Calculated properties

Formula, Symmetry, Method, Result, observed
BaCaGa4O8, Imm2, r²SCAN+rVV10, density 5.04 g/cc; decomposition energy (negative if stable) -2 meV atom⁻¹; cohesive energy of the solid 5.33 eV atom⁻¹, -
Nb6Si5, "Ibam, No. 72", r²SCAN, density 6.71 g/cc; decomposition energy (negative if stable) 52 meV atom⁻¹; cohesive energy of the solid 6.26 eV atom⁻¹; density of states at the Fermi level 0.51 per eV per atom, -
Ag2GaAlTe4, "I-4, No. 82", r²SCAN+rVV10, density 5.64 g/cc; decomposition energy (negative if stable) 0 meV atom⁻¹; cohesive energy of the solid 3.22 eV atom⁻¹, -
Ti2Nb2C3, "R-3m, No. 166", r²SCAN, density 6.36 g/cc; decomposition energy (negative if stable) -5 meV atom⁻¹; cohesive energy of the solid 7.27 eV atom⁻¹; density of states at the Fermi level 0.21 per eV per atom, -
Ta2Ni3Si, "P63/mmc, No. 194", r²SCAN, density 12.21 g/cc; decomposition energy (negative if stable) 19 meV atom⁻¹; cohesive energy of the solid 6.26 eV atom⁻¹; density of states at the Fermi level 0.58 per eV per atom, -
lithium tellurate (Li2TeO4), "P4122, No. 91", r²SCAN, density 4.51 g/cc; decomposition energy (negative if stable) -51 meV atom⁻¹; cohesive energy of the solid 4.08 eV atom⁻¹, "density 4.48 g/cm³ (tetragonal, distorted inverse spinel, measured density)"
LaRhO3, Pnma, r²SCAN, density 7.68 g/cc; decomposition energy (negative if stable) -70 meV atom⁻¹; cohesive energy of the solid 5.97 eV atom⁻¹, "density 7.866 g/cm³ (perovskite, from unit-cell volume)"
portlandite hydrated lime, -, r²SCAN+rVV10, density 2.34 g/cc; decomposition energy (negative if stable) -40 meV atom⁻¹; cohesive energy of the solid 4.57 eV atom⁻¹, "density 2.24 g/cm³ (portlandite), cohesive energy 2097.9 kJ/mol, or 4.3487 eV per atom (298.15 K, enthalpy of atomisation at 298 K)"
Gd4C2I5, "Immm, No. 71", r²SCAN, density 6.21 g/cc; decomposition energy (negative if stable) 32 meV atom⁻¹; cohesive energy of the solid 4.64 eV atom⁻¹; density of states at the Fermi level 0.12 per eV per atom, -
α-barium pentafluoroaluminate, -, r²SCAN, density 4.59 g/cc; decomposition energy (negative if stable) -6 meV atom⁻¹; cohesive energy of the solid 5.50 eV atom⁻¹, "density 4.53 g/cm³ (α, orthorhombic, powder)"
cadmium orthovanadate (Cd3V2O8), "P21, No. 4", r²SCAN, density 5.17 g/cc; decomposition energy (negative if stable) 18 meV atom⁻¹; cohesive energy of the solid 4.73 eV atom⁻¹, -
Y2Mg2Os, "I4/mmm, No. 139", r²SCAN+rVV10, density 5.84 g/cc; decomposition energy (negative if stable) 4 meV atom⁻¹; cohesive energy of the solid 4.35 eV atom⁻¹; density of states at the Fermi level 0.43 per eV per atom, -